compound & symmetry & theory & average volume per atom [Å³/atom] \\
\hline
TiVMoCo & Imm2, no. 44 & SevenNet-0 (machine-learned potential) & 13.9 \\
Sb$_{2}$PS$_{2}$ & C2/m, no. 12 & rVV10 & 24.6 \\